Computed values

Calculations on ZnMg$_{4}$S$_{2}$Se$_{3}$ in I$\bar{4}$m2 with DFT (PBEsol) yield an atomic volume of 23.9 Å^3/atom.